Simulation summary

[HSE06 on r2SCAN geometries] low-density amorphous InGaZnO4 (5.53 g/cm³), Ga atom (bonded to 5 O; 2.42 Å from the defect) at two interstitial H from a split H2 (charge 0; as one H on metal and a hydroxyl; the metals nearest to either H are Zn at 1.6 Å, Ga at 2.4 Å, Zn at 2.5 Å, Ga at 2.6 Å and Zn at 2.7 Å) (remark: such values missed their lab check; a learned potential made the glass): ⁷¹Ga QCC (C_Q) = 19.5 MHz
[r²SCAN] amorphous multicomponent oxide with In, Ga and Zn cations in a mole ratio of 1:3:6, Ga atom (bonded to 4 O; 3.79 Å from the defect) at interstitial H (charge -1; as a hydroxyl; nearest metals Zn at 2.3 Å, Zn at 2.4 Å, Ga at 2.6 Å, Zn at 2.6 Å and In at 3.0 Å) (remark: such values missed their lab check; a learned potential made the glass; metals trap two of the electrons, and in HSE06 such forms are almost never as stable as charge +1; includes a lasting rearrangement of the glass): ⁷¹Ga QCC (C_Q) = 19.4 MHz, quadrupole asymmetry parameter η = 0.15
[HSE06 on r2SCAN geometries] amorphous gallium zinc oxide with an atomic Ga:Zn ratio of 2:1, Ga atom (with a share of the trapped electrons; neighbours O at 1.85, 1.85 and 1.89 Å; nearest metal Ga at 2.38 Å; 4.75 Å from the defect) at interstitial H (charge -1; as a hydroxyl; nearest metals Ga at 2.4 Å, Zn at 2.5 Å, Ga at 2.7 Å, Zn at 2.8 Å and Ga at 2.9 Å) (remark: such values missed their lab check; a learned potential made the glass; metals trap two of the electrons; includes a lasting rearrangement of the glass): ⁷¹Ga QCC (C_Q) = 17.0 MHz, quadrupole asymmetry parameter η = 0.64
[LAK on r2SCAN geometries] amorphous multicomponent oxide with In, Ga and Zn cations in a mole ratio of 2:3:1, Ga atom (bonded to 4 O; 2.28 Å from the defect) at an O vacancy (charge +2; the missing O was bonded to 1 In, 2 Ga and 1 Zn; nearest metals Zn at 2.2 Å, Ga at 2.3 Å, Ga at 2.3 Å, In at 2.5 Å and Ga at 3.3 Å) (remark: such values missed their lab check; a learned potential made the glass; includes a lasting rearrangement of the glass): ⁷¹Ga QCC (C_Q) = -16.7 MHz
[HSE06 on r2SCAN geometries] amorphous gallium zinc oxide with an atomic Ga:Zn ratio of 5:1, Ga atom (bonded to 4 O; 2.26 Å from the defect) at interstitial H (charge -1; as a hydroxyl; nearest metals Ga at 2.3 Å, Ga at 2.5 Å, Ga at 2.6 Å, Zn at 2.7 Å and Ga at 2.9 Å) (remark: such values missed their lab check; a learned potential made the glass; metals trap two of the electrons): ⁷¹Ga QCC (C_Q) = 10.3 MHz
[HSE06 on r2SCAN geometries] amorphous indium gallium oxide with an atomic In:Ga ratio of 2:1, Ga atom (neighbours O at 1.82, 1.84 and 1.90 Å; H at 1.57 Å; nearest metal In at 3.04 Å; 1.57 Å from the defect) at an O vacancy holding one H (charge +1; as H on metal; the missing O was bonded to 2 In and 2 Ga; nearest metals In at 1.9 Å, Ga at 2.0 Å, In at 2.1 Å, Ga at 2.9 Å and Ga at 3.6 Å) (remark: such values missed their lab check; a learned potential made the glass; includes a lasting rearrangement of the glass): ⁷¹Ga QCC (C_Q) = 19.3 MHz, quadrupole asymmetry parameter η = 0.32
[LAK on r2SCAN geometries] amorphous In-Ga-Zn oxide (In:Ga:Zn = 1:1:2), Ga atom (bonded to 4 O; 2.76 Å from the defect) at an O vacancy (charge +2; the missing O was bonded to 2 In, 1 Ga and 1 Zn; nearest metals In at 2.3 Å, Zn at 2.5 Å, Ga at 2.8 Å, In at 2.8 Å and Ga at 3.0 Å) (remark: such values missed their lab check; a learned potential made the glass): ⁷¹Ga QCC (C_Q) = 17.8 MHz
[HSE06 on r2SCAN geometries] amorphous multicomponent oxide with In, Ga and Zn cations in a mole ratio of 1:3:2, Ga atom (bonded to 4 O; to 5 O without the defect; 3.25 Å from the defect) at an O vacancy holding one H (charge +1; as H on metal; the missing O was bonded to 2 In, 1 Ga and 1 Zn; nearest metals In at 2.0 Å, Zn at 2.1 Å, In at 2.4 Å, Ga at 3.0 Å and Ga at 3.3 Å) (remark: such values missed their lab check; a learned potential made the glass): ⁷¹Ga QCC (C_Q) = 12.1 MHz
[r²SCAN] amorphous multicomponent oxide with In, Ga and Zn cations in a mole ratio of 1:4:1, Ga atom (bonded to 4 O; 3.21 Å from the defect) at interstitial H (charge -1; as H on metal; nearest metals Ga at 1.6 Å, Zn at 2.7 Å, Ga at 3.1 Å, Ga at 3.2 Å and Zn at 3.3 Å) (remark: such values missed their lab check; a learned potential made the glass; usually not the lowest form at this charge): ⁷¹Ga QCC (C_Q) = -8.9 MHz, quadrupole asymmetry parameter η = 0.71
[HSE06 on r2SCAN geometries] amorphous multicomponent oxide with In, Ga and Zn cations in a mole ratio of 2:1:3, Ga atom (bonded to 4 O at 1.81 to 1.84 Å), defect-free, melt-quenched sample 3 (remark: such values missed their lab check; a learned potential made the glass): ⁷¹Ga QCC (C_Q) = 9.7 MHz
[HSE06 on r2SCAN geometries] amorphous indium gallium oxide with an atomic In:Ga ratio of 1:2, Ga atom (bonded to 4 O at 1.78 to 1.97 Å), defect-free, melt-quenched sample 8 (remark: such values missed their lab check; a learned potential made the glass): ⁷¹Ga QCC (C_Q) = -30.3 MHz
[HSE06 on r2SCAN geometries] amorphous gallium zinc oxide with an atomic Ga:Zn ratio of 1:1, Ga atom (bonded to 4 O at 1.83 to 1.85 Å), defect-free, melt-quenched sample 5 (remark: such values missed their lab check; a learned potential made the glass): ⁷¹Ga QCC (C_Q) = -11.6 MHz
[r²SCAN] amorphous gallium zinc oxide with an atomic Ga:Zn ratio of 1:5, Ga atom (bonded to 4 O; 3.87 Å from the defect) at interstitial H (charge -1; as a hydroxyl; nearest metals Zn at 2.5 Å, Zn at 2.5 Å, Zn at 3.3 Å, Zn at 3.4 Å and Zn at 3.6 Å) (remark: such values missed their lab check; a learned potential made the glass; it may ionize in a larger cell; metals trap two of the electrons, and in HSE06 such forms are almost never as stable as charge +1): ⁷¹Ga QCC (C_Q) = 10.7 MHz, quadrupole asymmetry parameter η = 0.61
[HSE06 on r2SCAN geometries] amorphous indium gallium oxide with an atomic In:Ga ratio of 1:1, Ga atom (bonded to 4 O; 3.95 Å from the defect) at an O vacancy holding one H (charge -1; as H on metal; the missing O was bonded to 2 In and 1 Ga; nearest metals Ga at 1.9 Å, In at 2.3 Å, In at 2.5 Å, In at 3.6 Å and Ga at 3.7 Å) (remark: such values missed their lab check; a learned potential made the glass; it may ionize in a larger cell; metals trap two of the electrons, and in HSE06 such forms are almost never as stable as charge +1): ⁷¹Ga QCC (C_Q) = -21.6 MHz
[r²SCAN] amorphous In-Ga-Zn oxide (In:Ga:Zn = 1:2:1), Ga atom (bonded to 5 O; 3.66 Å from the defect) at an O vacancy (charge +2; the missing O was bonded to 2 In, 1 Ga and 1 Zn; nearest metals In at 2.3 Å, In at 2.5 Å, Ga at 2.5 Å, Zn at 2.5 Å and In at 3.3 Å) (remark: such values missed their lab check; a learned potential made the glass): ⁷¹Ga QCC (C_Q) = 12.8 MHz, quadrupole asymmetry parameter η = 0.11
[r²SCAN] amorphous multicomponent oxide with In, Ga and Zn cations in a mole ratio of 3:1:1, Ga atom (bonded to 4 O at 1.87 to 1.89 Å), defect-free, melt-quenched sample 6 (remark: such values missed their lab check; a learned potential made the glass): ⁷¹Ga QCC (C_Q) = -12.4 MHz, quadrupole asymmetry parameter η = 0.73
[HSE06 on r2SCAN geometries] amorphous Ga2O3, Ga atom (bonded to 4 O at 1.84 to 1.89 Å) (the higher in coupling of 2 such), defect-free, quenched sample 7 (remark: such values missed their lab check; a learned potential made the glass): ⁷¹Ga QCC (C_Q) = 20.1 MHz
[HSE06 on r2SCAN geometries] amorphous indium gallium oxide with an atomic In:Ga ratio of 1:5, Ga atom (bonded to 5 O at 1.85 to 1.99 Å), defect-free, melt-quenched sample 6 (remark: such values missed their lab check; a learned potential made the glass): ⁷¹Ga QCC (C_Q) = 9.5 MHz
[r²SCAN] amorphous In-Ga-Zn oxide (In:Ga:Zn = 3:2:1), Ga atom (bonded to 4 O; 3.22 Å from the defect) at an O vacancy (charge 0; the missing O was bonded to 1 In, 2 Ga and 1 Zn; nearest metals In at 1.6 Å, Ga at 1.6 Å, Ga at 2.7 Å, Zn at 3.1 Å and Ga at 3.2 Å) (remark: such values missed their lab check; a learned potential made the glass; the structure isn't a minimum in HSE06): ⁷¹Ga QCC (C_Q) = 8.0 MHz, quadrupole asymmetry parameter η = 0.18
[HSE06 on r2SCAN geometries] amorphous multicomponent oxide with In, Ga and Zn cations in a mole ratio of 4:1:1, Ga atom (bonded to 4 O; 2.44 Å from the defect) at an O vacancy with one H 4.0 Å away (charge -1; as H on metal; the missing O was bonded to 4 In; the metals nearest to the vacant site are In at 1.7 Å, In at 1.9 Å, In at 2.0 Å, Zn at 3.7 Å and Ga at 3.8 Å) (remark: such values missed their lab check; a learned potential made the glass; metals trap two of the electrons, and in HSE06 such forms are almost never as stable as charge +1): ⁷¹Ga QCC (C_Q) = 15.0 MHz
[LAK on r2SCAN geometries] amorphous In-Ga-Zn oxide (In:Ga:Zn = 5:1:3), Ga atom (bonded to 4 O; 3.62 Å from the defect) at an O vacancy (charge 0; the missing O was bonded to 3 In and 1 Zn; nearest metals Zn at 1.7 Å, In at 2.0 Å, In at 2.2 Å, In at 2.8 Å and Zn at 3.0 Å) (remark: such values missed their lab check; a learned potential made the glass; it may ionize in a larger cell): ⁷¹Ga QCC (C_Q) = -20.8 MHz